Simulation summary

ordered Mg0.25Cd0.5Zn0.25S (R3m, no. 160)
functional: GGA-PBEsol
bulk elastic modulus: 63 GPa

AgGaGeO4 (I-4, no. 82)
functional: MACE-MPA-0 (machine-learned potential)
bulk elastic modulus: 56 GPa

Zr2CrAu (Fm-3m)
functional: PET-OMat-S (machine-learned potential)
bulk elastic modulus: 91 GPa

RbLi2SbBr6 (R-3, no. 148)
functional: vdW-DF-cx
bulk elastic modulus: 16 GPa

RbScCdF6 (P312, no. 149)
functional: PET-MAD-S 1.6 (machine-learned potential)
bulk elastic modulus: 31 GPa

Rh2PdSb (I4/mmm)
functional: PET-MAD-S 1.6 (machine-learned potential)
bulk elastic modulus: 179 GPa

ordered LiAlSe1.5Te0.5 (C2, no. 5)
functional: GGA-PBEsol
bulk elastic modulus: 36 GPa

Sc2RuNi (P4/mmm, no. 123)
functional: HSE
bulk elastic modulus: 130 GPa

In2Ga3P4Sb (Cm)
functional: PET-OMAD-S (machine-learned potential)
bulk elastic modulus: 65 GPa

ScInS2 (R-3m, no. 166)
functional: PET-OMAD-S (machine-learned potential)
bulk elastic modulus: 52 GPa

ordered MgSiP0.5Sb1.5 (C2, no. 5)
functional: GGA-PBEsol
bulk elastic modulus: 52 GPa

MgNaAgSnS4 (I-4, no. 82)
functional: PET-OMat-S (machine-learned potential)
bulk elastic modulus: 41 GPa